{"formula": "gaseous Ru(CH3O)2F3", "xc": "PW6B95-D3(BJ)//ωB97X-D3(BJ)", "remark": "a ground state's spin is unsure", "energy of the quartet relative to the doublet [kJ/mol]": 0.4}
{"formula": "gaseous Ni(CH3NC(CH3)NCH2)(Me-amd)", "case": "Me-amd: N,N'-dimethylacetamidinate", "xc": "PBE0-D3(BJ)//ωB97X-D3(BJ)", "remark": "spin-contaminated", "energy of the quartet relative to the doublet [kJ/mol]": 23.5}